{"compound": "CaMn2P2", "space_group": "P-3m1, trigonal", "system": "+1.5% [0001] uniaxial strain", "method": "HSE", "net magnetization [μB/atom]": 2.00}
{"compound": "Ba2CrTeO6", "space_group": "Fm-3m, cubic", "method": "GGA-PBEsol", "net magnetization [μB/atom]": 0.21}
{"compound": "full-Heusler MnNi2Sb", "experimental value": "saturation moment per atom = 0.825 μB", "method": "r²SCAN+SOC", "net magnetization [μB/atom]": 1.08}
{"compound": "NbAl2Mn3", "space_group": "P4/mmm, tetragonal", "method": "rev-vdW-DF2+SOC", "remark": "doubtful: the result may owe much to the strain of another method's geometry", "net magnetization [μB/atom]": 0.89}
{"compound": "CoMn3B2", "space_group": "Fmm2", "system": "on the lattice of PdMn3B2", "method": "r²SCAN", "remark": "doubtful: two programs disagree under PBEsol", "net magnetization [μB/atom]": 1.86}
{"compound": "Mo2MnVPt4", "space_group": "Cmmm, orthorhombic", "method": "LDA", "net magnetization [μB/atom]": 0.29}
{"compound": "NiC2N2SeS", "space_group": "Cm, monoclinic", "system": "+3% [010] uniaxial strain", "method": "r²SCAN+rVV10", "net magnetization [μB/atom]": 0.29}
{"compound": "FeCo2Ir6", "space_group": "P-31m, trigonal", "method": "optB86b-vdW", "remark": "not the ground state", "net magnetization [μB/atom]": 0.61}
{"compound": "rutile vanadium dioxide", "system": "at 10 GPa", "method": "BEEF-vdW", "net magnetization [μB/atom]": 0.33}
{"compound": "LaNiO4", "space_group": "P-1, triclinic", "method": "optB88-vdW", "net magnetization [μB/atom]": 0.17}
{"compound": "D03-ordered triiron aluminide", "experimental value": "saturation moment per atom = 1.3 μB", "method": "r²SCAN", "net magnetization [μB/atom]": 1.87}
{"compound": "MnPtCu2", "space_group": "I4/mmm, tetragonal", "method": "HSE", "net magnetization [μB/atom]": 1.13}